Computed values

LDA gives SiSe2 (P-3m1) (remark: doubtful: it includes the strain energy of another functional's geometry) a structural energy difference relative to the C2221 form of -96.47 meV per atom.